Calculated properties

Calculations on CrMnP2 (chromium manganese phosphide) (P2_1/m) with r2SCAN yield a states at the Fermi level of 0.43 per eV per atom. With r2SCAN, we obtain for YMgPd4 (F-43m) a states at the Fermi level of 0.41 per eV per atom. Calculations on BaRhBi2 intermetallic (Cmcm) with r²SCAN+rVV10 yield a states at the Fermi level of 0.46 per eV per atom. Calculations on La9In4C (lanthanum indium carbide) (I4/m) with r2SCAN yield a states at the Fermi level of 0.60 per eV per atom. With r2SCAN, we obtain for Mn3Pd4Zn intermetallic (I4/mmm) a states at the Fermi level of 0.14 per eV per atom. With r2SCAN, we obtain for Sc6Ge2PS3 (C2/m) a states at the Fermi level of 0.20 per eV per atom. With r²SCAN+rVV10, we obtain for SrAgAs (strontium silver arsenide) (I4_1md) a states at the Fermi level of 0.028 per eV per atom. With r2SCAN, we obtain for V5Ru2Rh intermetallic (I4/mmm) a states at the Fermi level of 0.97 per eV per atom. With r2SCAN, we obtain for Sc2AuZn16 intermetallic (R3m) a states at the Fermi level of 0.28 per eV per atom. With r2SCAN, we obtain for Mg2AuGe (magnesium gold germanide) (P4/mmm) a states at the Fermi level of 0.31 per eV per atom. Calculations on Sr2YAu4Ga3 (P-4m2) with r2SCAN yield a states at the Fermi level of 0.44 per eV per atom. With r2SCAN, we obtain for Sc3Ni2In intermetallic (P4/mmm) a states at the Fermi level of 0.61 per eV per atom.